Formula; Case; Method; Remark; Standard Gibbs energy change (ΔG°, 25 °C) [kJ/mol]
aqueous conversion of [VO(C6H4O2)(H2O)3] (distorted octahedral, doublet, ligand bound by 2 phenolic O) to [VO(C6H4O2)(H2O)2] (square pyramidal, doublet, ligand bound by 2 phenolic O); "balanced by liquid water; ligand, in any protonation state: catecholate"; r²SCAN-D4/SMD//B3LYP-D4 with no outer waters; not checked against measurements; -2.9
aqueous conversion of [Ti(C6H6O7)(OH)(H2O)2] (distorted octahedral, doublet, ligand bound by 1 alcohol OH and 2 carboxyl O, protonated at carboxyl O and coordinated alcohol O) to [Ti(C6H5O7)(H2O)4] (pentagonal bipyramidal, doublet, ligand bound by 1 alcohol O and 2 carboxyl O, protonated at carboxyl O); "balanced by liquid water; ligand, in any protonation state: citrate"; r²SCAN-D4/SMD//B3LYP-D4 with no outer waters; not checked against measurements; 14.8
aqueous conversion of [TeO(C6H5O7)(OH)3]²⁻ (octahedral, singlet, ligand bound by 1 alcohol O and 1 carboxyl O, protonated at carboxyl O) to [TeO(C6H4O7)(OH)2]²⁻ (octahedral, singlet, ligand bound by 1 alcohol O and 2 carboxyl O); "balanced by liquid water; ligand, in any protonation state: citrate"; r²SCAN-D4/SMD//B3LYP-D4 with no outer waters; not checked against measurements; 10.3
aqueous conversion of [Ce(H2PO4)2(H2O)6]⁺ (square antiprismatic, doublet, ligand bound by 2 phosphoryl O, protonated at phosphoryl O ×4) to [Ce(H2PO4)2(H2O)5]⁺ (capped trigonal prismatic, doublet, ligand bound by 2 phosphoryl O, protonated at phosphoryl O ×4); "balanced by liquid water; ligand, in any protonation state: phosphate"; ωB97M-V/SMD//B3LYP-D4 with no outer waters; not checked against measurements; 12.0
aqueous conversion of [Y(C5H7O2)(OH)(H2O)5]⁺ (square antiprismatic, singlet, ligand bound by 2 carbonyl O) to [Y(C5H7O2)(OH)(H2O)3]⁺ (octahedral, singlet, ligand bound by 2 carbonyl O); "balanced by liquid water; ligand, in any protonation state: acetylacetonate"; r²SCAN-D4/SMD//B3LYP-D4 with no outer waters; not checked against measurements; 12.5
the aqueous conversion of [Ti(C2O4)3]²⁻ (distorted octahedral, singlet, ligand bound by 6 carboxyl O) to [Ti(C2O4)3(H2O)]²⁻ (capped octahedral, singlet, ligand bound by 6 carboxyl O); "balanced by liquid water; ligand, in any protonation state: oxalate"; r²SCAN-D4/SMD//B3LYP-D4 with no outer waters; not checked against measurements; 27.6
aqueous conversion of [Ti(C4H4O6)(H2O)4]⁺ (octahedral, doublet, ligand bound by 1 alcohol O and 1 carboxyl O, protonated at alcohol O and carboxyl O) to [Ti(C4H4O6)(H2O)5]⁺ (pentagonal bipyramidal, doublet, ligand bound by 1 alcohol O and 1 carboxyl O, protonated at alcohol O and carboxyl O); "balanced by liquid water; ligand, in any protonation state: L-tartrate"; LC-ωPBE-D3(BJ)/SMD//B3LYP-D4 with no outer waters; not checked against measurements; 30.9
the aqueous conversion of [Ti(SO4)(H2O)5]⁺ (octahedral, doublet, ligand bound by 1 sulfuryl O) to [Ti(SO4)(H2O)4]⁺ (octahedral, doublet, ligand bound by 2 sulfuryl O); "balanced by liquid water; ligand, in any protonation state: sulfate"; LC-ωPBE-D3(BJ)/SMD//B3LYP-D4 with no outer waters; not checked against measurements; 8.6
aqueous conversion of [Pt(C2O4)(OH)2(H2O)2] (octahedral, singlet, ligand bound by 2 carboxyl O) to [Pt(C2HO4)(OH)3(H2O)2] (octahedral, singlet, ligand bound by 1 carboxyl O, protonated at carboxyl O); "balanced by liquid water; ligand, in any protonation state: oxalate"; LC-ωPBE-D3(BJ)/SMD//B3LYP-D4 with no outer waters; not checked against measurements; 33.7
the aqueous conversion of [Ru(C3H2O4)2(OH)(H2O)]²⁻ (octahedral, doublet, ligand bound by 4 carboxyl O) to [Ru(C3H2O4)2(OH)(H2O)2]²⁻ (octahedral, doublet, ligand bound by 3 carboxyl O); "balanced by liquid water; ligand, in any protonation state: malonate"; r²SCAN-D4/SMD//B3LYP-D4 with no outer waters; not checked against measurements; 21.1
the aqueous conversion of [TiO(C2H4O2)(OH)2]²⁻ (distorted square pyramidal, singlet, ligand bound by 2 alcohol O) to [Ti(C2H4O2)(OH)4]²⁻ (octahedral, singlet, ligand bound by 2 alcohol O); "balanced by liquid water; ligand, in any protonation state: ethylene glycol"; ωB97M-V/SMD//B3LYP-D4 with no outer waters; not checked against measurements; 7.7
aqueous conversion of [Cr(C4H5O6)(H2O)4]²⁺ (octahedral, quartet, ligand bound by 1 alcohol OH and 1 carboxyl O, protonated at alcohol O, carboxyl O and coordinated alcohol O) to [Cr(C4H5O6)(H2O)5]²⁺ (octahedral, quartet, ligand bound by 1 carboxyl O, protonated at alcohol O ×2 and carboxyl O); "balanced by liquid water; ligand, in any protonation state: L-tartrate"; ωB97M-V/SMD//B3LYP-D4 with 12 explicit outer waters and a learned potential's vibrations; "not checked against measurements; unsure by about 10 kJ/mol"; 24.0